First-principles data

We ran r2SCAN with HSE06 band edges on a missing O atom (VO) in orthorhombic perovskite SrSnO3 (space group Pnma) (multiplicity 4, Wyckoff letter c, fractional position 0.49, 0.25, 0.57) (remark: further charges may be stable) and found that its emission width at 300 K (hole capture at charge +1) is 0.60 eV.

We ran r2SCAN with HSE06 band edges on a vanadium-on-Sc antisite in monoclinic ScVO2(SeO3)2 (space group P21/c) and found that its emission width at 300 K (electron capture at charge +1) is 0.58 eV.

We ran r2SCAN with HSE06 band edges on C on O's site in NdB3O6 (space group C2/c) (site 8f at 0.1 0.31 0.99) (remark: further charges may be stable) and found that its emission width at 300 K (hole capture at charge -2) is 0.83 eV.

When interstitial H in CaF2 (space group Fm-3m) is calculated with r2SCAN with HSE06 band edges, the emission width at 300 K (hole capture at charge -1) is 0.87 eV.